First-principles data

1. Ba4PtTi2O10 [Cmce]: r²SCAN average QTAIM atomic volume of Ba 23.0 Å^3, average QTAIM atomic volume of Pt 12.1 Å^3, average QTAIM atomic volume of Ti 6.9 Å^3, average QTAIM atomic volume of O 13.6 Å^3